Calculated properties

Within the study of doping limits (r²SCAN+rVV10, against HSE06's band edges), hexagonal SrCaTeSe (P63mc, No. 186) is found to have a p-type doping limit above the valence-band top of -0.61 eV, a n-type doping limit below the conduction-band bottom of -1.05 eV and a higher doping limit of -0.61 eV.
hexagonal CsSnP (P63mc, No. 186) was studied in the study of doping limits (r²SCAN, against HSE06's band edges), where its p-type doping limit above the valence-band top equals -1.02 eV and its n-type doping limit below the conduction-band bottom equals 0.27 eV.
W6MoSi14N28 (R3) was studied in the study of doping limits (r²SCAN+rVV10, against HSE06's band edges), where its p-type doping limit above the valence-band top equals -2.09 eV, its n-type doping limit below the conduction-band bottom equals -0.41 eV and its higher doping limit equals -0.41 eV.
rhombohedral aluminium carbide was studied in the study of doping limits (r²SCAN, against HSE06's band edges), where its p-type doping limit above the valence-band top equals 0.09 eV, its n-type doping limit below the conduction-band bottom equals -0.16 eV and its higher doping limit equals 0.09 eV.
Within the study of doping limits (r²SCAN+rVV10, against HSE06's band edges), trigonal Cd3TeS2 (P3m1, No. 156) is found to have a p-type doping limit above the valence-band top of -0.60 eV and a n-type doping limit below the conduction-band bottom of -0.63 eV.
Within the study of doping limits (r²SCAN, against HSE06's band edges), NaYO2 (P63/mmc) is found to have a p-type doping limit above the valence-band top of 1.07 eV and a n-type doping limit below the conduction-band bottom of 1.14 eV.
Within the study of doping limits (r²SCAN+rVV10, against HSE06's band edges), tetragonal Sr4Sc2O6Te (I4/mmm, No. 139) is found to have a p-type doping limit above the valence-band top of -0.39 eV and a n-type doping limit below the conduction-band bottom of 0.05 eV.
Within the study of doping limits (r²SCAN+rVV10, against HSE06's band edges), monoclinic Li3In3SiTe4Se4 (P2, No. 3) is found to have a p-type doping limit above the valence-band top of 0.93 eV, a n-type doping limit below the conduction-band bottom of 0.98 eV and a lower doping limit of 0.93 eV.
orthorhombic CaY3MgInSe8 (Pmc21, No. 26) was studied in the study of doping limits (r²SCAN+rVV10, against HSE06's band edges), where its p-type doping limit above the valence-band top equals 1.11 eV, its n-type doping limit below the conduction-band bottom equals 0.85 eV and its lower doping limit equals 0.85 eV.
chalcopyrite zinc tin diarsenide was studied in the study of doping limits (r²SCAN+rVV10, against HSE06's band edges), where its p-type doping limit above the valence-band top equals -0.28 eV and its n-type doping limit below the conduction-band bottom equals -0.28 eV.
orthorhombic zinc titanium nitride (Pmc21, No. 26) was studied in the study of doping limits (r²SCAN+rVV10, against HSE06's band edges), where its p-type doping limit above the valence-band top equals 1.24 eV, its n-type doping limit below the conduction-band bottom equals 1.05 eV and its lower doping limit equals 1.05 eV.
monoclinic AgZn6AlTe2S6 (Cm, No. 8) was studied in the study of doping limits (r²SCAN, against HSE06's band edges), where its p-type doping limit above the valence-band top equals 1.01 eV, its n-type doping limit below the conduction-band bottom equals 1.14 eV and its lower doping limit equals 1.01 eV.
Within the study of doping limits (r²SCAN+rVV10, against HSE06's band edges), rhombohedral Sr3SnO (R-3m, No. 166) is found to have a p-type doping limit above the valence-band top of -0.93 eV and a n-type doping limit below the conduction-band bottom of -0.11 eV.
Within the study of doping limits (r²SCAN+rVV10, against HSE06's band edges), ZnIn2SnN4 (I-4) is found to have a p-type doping limit above the valence-band top of 1.35 eV and a n-type doping limit below the conduction-band bottom of -1.16 eV.
monoclinic SbAsTeSeS (P21/c, No. 14) was studied in the study of doping limits (r²SCAN+rVV10, against HSE06's band edges), where its p-type doping limit above the valence-band top equals -0.05 eV.
rhombohedral Ga2GeSiTe2 (R3m, No. 160) was studied in the study of doping limits (r²SCAN+rVV10, against HSE06's band edges), where its p-type doping limit above the valence-band top equals -0.82 eV and its n-type doping limit below the conduction-band bottom equals 0.26 eV.
Within the study of doping limits (r²SCAN, against HSE06's band edges), monoclinic AuTaNb2O8 (C2/c, No. 15) is found to have a p-type doping limit above the valence-band top of 0.32 eV and a n-type doping limit below the conduction-band bottom of 1.98 eV.
hexagonal Mg4TeSe3 (P-6m2, No. 187) was studied in the study of doping limits (r²SCAN, against HSE06's band edges), where its p-type doping limit above the valence-band top equals -0.48 eV and its n-type doping limit below the conduction-band bottom equals 0.21 eV.
Within the study of doping limits (r²SCAN+rVV10, against HSE06's band edges), tetragonal LiMg2Al5Te10 (I-4, No. 82) is found to have a p-type doping limit above the valence-band top of 0.87 eV, a n-type doping limit below the conduction-band bottom of 1.30 eV and a lower doping limit of 0.87 eV.
Sb3TeBr7 (P3m1) was studied in the study of doping limits (r²SCAN+rVV10, against HSE06's band edges), where its p-type doping limit above the valence-band top equals 0.82 eV.
Within the study of doping limits (r²SCAN+rVV10, against HSE06's band edges), monoclinic CsAlTe2 (C2/c, No. 15) is found to have a p-type doping limit above the valence-band top of -0.52 eV and a n-type doping limit below the conduction-band bottom of 0.38 eV.
Within the study of doping limits (r²SCAN, against HSE06's band edges), tetragonal AgCuCdGeS4 (I-4, No. 82) is found to have a p-type doping limit above the valence-band top of 0.49 eV, a n-type doping limit below the conduction-band bottom of 0.51 eV and a lower doping limit of 0.49 eV.
tetragonal YAgSe2 (P-421m, No. 113) was studied in the study of doping limits (r²SCAN, against HSE06's band edges), where its p-type doping limit above the valence-band top equals -0.16 eV, its n-type doping limit below the conduction-band bottom equals 0.86 eV and its lower doping limit equals -0.16 eV.
monoclinic Li4CdGe2Te3Se4 (C2, No. 5) was studied in the study of doping limits (r²SCAN+rVV10, against HSE06's band edges), where its p-type doping limit above the valence-band top equals 0.89 eV, its n-type doping limit below the conduction-band bottom equals 0.89 eV and its lower doping limit equals 0.89 eV.